Simulation summary

[PET-OMat-S (machine-learned potential)] hexagonal InAuTi4C2(11-20) slab (space group P-6m2), 7.7 Å film: E_surf = 2.0 J m-2